| Formula | Theory | GB segregation energy at the energetically preferred site [eV] | Solute-induced volume change ΔV per solute atom [Å^3] |
|---|---|---|---|
| Au in Pt at 500 K | DFT (r2SCAN) | -0.383 | 1.98 |
| boron in platinum at 800 K | DFT (r2SCAN) | -1.16 | 9.26 |
| W in Pt at 700 K | DFT (r2SCAN) | -0.300 | -0.119 |
| indium in platinum at 600 K | DFT (r2SCAN) | -0.440 | 3.46 |